r²SCAN+rVV10 predicts that the reaction Cl* + H* → HCl(g) (recombinative desorption) at the two atoms of one dimer (Si-Cl and Si-H) on Si(001)-2×1:H (otherwise fully H-covered) at −3.0% in-plane strain (cell cross-section 2.22 nm² parallel to the surface) (remark: the saddle may be that of another motion) has a ZPVE correction to the activation barrier of -0.05 eV.
r²SCAN+rVV10 gives the etch step (*N)2(*NH)Si(SH) + H2O(g) → (*N)2(*NH)Si(OH) + H2S(g) (H2O replacing SH) on β-Si3N4(0001) with 6.0 NH2 and 6.0 NH per nm² (1.50 nm² cell) a zero-point energy correction to the barrier relative to the adsorbed reactant of -0.03 eV, a ΔZPE (separated reactants → TS) of 0.04 eV, a zero-point vibrational energy (ZPVE) correction to the pre-reaction adsorption energy of 0.07 eV and a ZPE correction to the reaction energy (separated reactants → separated products) of -0.03 eV.
r²SCAN+rVV10 gives the etch step (*O)2Si(OH)2 + HF(g) → (*O)SiF(OH)2 + *OH (HF breaking the Si-O back bond, with a neighbouring group of the surface as the proton's relay) on amorphous SiO2 surface with 4.1 OH nm⁻² (initial Si site coordination: 4 O at 1.60/1.63/1.64/1.64 Å, A_cell = 1.45 nm²) (remark: one patch of a glass that a learned potential made; one site of one small amorphous model; the surface is metastable, as it has a lower form) a ZPE correction to the activation energy from the adsorbed state of -0.01 eV, a ΔZPE of the transition state relative to the separated reactants of 0.06 eV, a ΔZPE_ads (before reaction) of 0.08 eV and a ΔZPE of reaction (separated reactants → product) of 0.08 eV.
r²SCAN+rVV10 predicts that the reaction O-H* + Zr(NMe2)4 → O-Zr(NMe2)3* + HNMe2 (first ligand exchange) on OH-terminated amorphous Ta2O5 (4.7 OH/nm²) (cell cross-section 1.27 nm² parallel to the surface) (remark: one patch of a glass that a learned potential made) has a ZPE correction to the activation barrier, relative to the adsorbed state of -0.03 eV, a ZPE(TS) − ZPE(separated reactants) of -0.01 eV and a zero-point vibrational energy (ZPVE) correction to the adsorption energy of the reactant before it reacts of 0.02 eV.
r²SCAN+rVV10 predicts that the reaction H2S(g) → SH* + H* (dissociative adsorption) at two atoms of one trimer (bare As and bare As) on clean InAs(111)B-2×2 (1.92 nm² cell) has a ZPE correction to the activation barrier, relative to the adsorbed state of -0.06 eV, a ZPE(TS) − ZPE(separated reactants) of -0.02 eV and a zero-point vibrational energy (ZPVE) correction to the adsorption energy of the reactant before it reacts of 0.04 eV.
r²SCAN+rVV10 predicts that the etch step *MoO + *O → MoO2(g) (the Mo is an adatom, and takes O from the terrace) on O-covered Mo(110) (3.6 O atoms per nm² on the terrace) (simulation cell with a 1.12 nm² cross-section parallel to the surface) has a zero-point vibrational energy correction to the activation barrier of -0.02 eV.
r²SCAN+rVV10 gives the etch step (*Ge)2GeF2 + HF(g) → (*Ge)GeF3 + *GeH (HF breaking the Ge-Ge back bond; once the site has reacted with 1 F2) on (2×1)-reconstructed Ge(100) surface with each dimer atom capped by a single F (computational cell spanning 1.28 nm² in the surface plane) a zero-point energy correction to the barrier relative to the adsorbed reactant of -0.04 eV, a ΔZPE (separated reactants → TS) of 0.03 eV, a zero-point vibrational energy (ZPVE) correction to the pre-reaction adsorption energy of 0.07 eV and a ΔZPE of reaction, from isolated reactants to product of 0.01 eV.
r²SCAN+rVV10 predicts that the reaction AlCl3 → AlCl2* + Cl* (dissociative adsorption) on bare Ir(111) (1.02 nm² cell) has a ZPE correction to the activation barrier, relative to the adsorbed state of -0.02 eV, a ZPE(TS) − ZPE(separated reactants) of 0.00 eV, a zero-point vibrational energy (ZPVE) correction to the adsorption energy of the reactant before it reacts of 0.02 eV and a ΔZPE of reaction (separated reactants → product) of 0.01 eV.